crystal; symmetry; system; theory; remark; result
RuSb; Pnma; -; r²SCAN; -; "Δa/a (%) per 1% ΔV/V 0.10; axial strain εb (%) at a volume strain of 1% 0.52; linear strain along c (%) per 1% increase in volume 0.38"
poitevinite (CuSO₄·H₂O); -; -; r²SCAN; -; "Δa/a (%) per 1% ΔV/V 0.10; axial strain εb (%) at a volume strain of 1% 0.37; linear strain along c (%) per 1% increase in volume 0.42"
Er₂SiO₄Se; Pbcm; -; HSE06; -; "optical dielectric constant 4.59; refractive index 2.14; Δn 0.025; normal-incidence reflectivity from ε∞ 0.132; electronic part of the polarisability (αel) 14.2 Å³ per formula unit"
NiAl₂S₄; P4₁22; -; r²SCAN; -; "mean on-site interatomic force constant (IFC) for Ni 119 N/m; mean on-site interatomic force constant (IFC) for Al 163 N/m; mean on-site interatomic force constant (IFC) for S 156 N/m"
MnNb₂S₆; C2/m; absolute temperature 300 K; r²SCAN+rVV10; -; "κL 17 W/(m K); isotopically pure lattice thermal conductivity 17 W/(m K); lattice thermal conductivity κL for 100 nm grains 9.0 W/(m K); phonon thermal diffusivity Dph 9.1 mm²/s; heat capacity at constant volume (Cv) 1.86 MJ/(m³ K); anharmonic phonon linewidth as a percentage of phonon frequency (weighted by heat capacity) 0.86"
Bi3CoO7; Ama2; -; r²SCAN+U; -; highest LO frequency of the IR-active modes 590 cm^-1
BiIn2Se4; Imma; -; r²SCAN+rVV10; -; Fermi-level DOS including spin-orbit effects 0.29 per eV per atom
NiCr₂Se₄; C2/m; absolute temperature 300 K; r²SCAN; -; "single-grain lattice thermal conductivity κl (a axis, 100 nm grain) 2.4 W/(m K); κL along b in a single 100 nm grain 4.4 W/(m K); c-axis κph within one 100 nm crystallite 3.4 W/(m K)"
CsMnP; P4/nmm; absolute temperature 600 K; r²SCAN+rVV10; -; "single-grain lattice thermal conductivity κl (a axis, 100 nm grain) 1.8 W/(m K); κL along b in a single 100 nm grain 1.8 W/(m K); c-axis κph within one 100 nm crystallite 0.46 W/(m K)"
Pm₂O₃; P3̄m1; hole carriers; r²SCAN with spin–orbit coupling; -; "maximum power factor per unit relaxation time (PF/τ) at 300 K 22 ×10¹⁰ W/(m K² s); maximum power factor per unit relaxation time (PF/τ) at 600 K 49 ×10¹⁰ W/(m K² s); maximum power factor per unit relaxation time (PF/τ) at 900 K 62 ×10¹⁰ W/(m K² s)"
MgHg₂Se₂S; Cmc2₁; -; r²SCAN with spin–orbit coupling; The undoped crystal's own electrons and holes change the coefficient by 10 μV/K or more up to 10¹⁸ per cm³ at 900 K, and the second set's often at heavier doping and lower temperature too. Those values hang on the gap, and on giving electrons and holes the same relaxation time. r2SCAN usually makes a gap too narrow. HSE06 gives these bands a gap of 1.21 eV; "σ/τ (undoped, 600 K) 0.0025 ×10¹⁸ per Ω m s; σ/τ (undoped, 900 K) 0.056 ×10¹⁸ per Ω m s"
Sr4Nb2O9; P63/m; electrons; HSE06 with spin–orbit coupling; -; "maximum power factor per unit relaxation time (PF/τ) at 300 K 4.7 ×10¹⁰ W/(m K² s); maximum power factor per unit relaxation time (PF/τ) at 600 K 8.5 ×10¹⁰ W/(m K² s); maximum power factor per unit relaxation time (PF/τ) at 900 K 8.5 ×10¹⁰ W/(m K² s)"
CdZnO₂; Pmn2₁; -; HSE06; -; "optical dielectric constant 4.37; refractive index 2.09; Δn 0.044; normal-incidence reflectivity from ε∞ 0.124; electronic part of the polarisability (αel) 6.96 Å³ per formula unit"
Y₅Ta₂O₁₂; C2/m; -; r²SCAN; "has imaginary modes; without LO-TO splitting"; top zone-centre optical mode 770 cm^-1
CaGa₂As₂; P6₃/mmc; n-type carriers; HSE06 with spin–orbit coupling; -; "thermoelectric power at 600 K and a carrier density of 1e+18 cm⁻³ -470 uV/K; thermoelectric power at 600 K and a carrier density of 1e+19 cm⁻³ -321 uV/K; thermoelectric power at 600 K and a carrier density of 1e+20 cm⁻³ -168 uV/K; thermoelectric power at 600 K and a carrier density of 1e+21 cm⁻³ -88 uV/K"
Sr4(CN2)N2; Pnma; -; r²SCAN; -; "one-dimensional rms displacement of Sr atoms at 0 K 0.042 Å; one-dimensional rms displacement of C atoms at 0 K 0.064 Å; one-dimensional rms displacement of N atoms at 0 K 0.072 Å"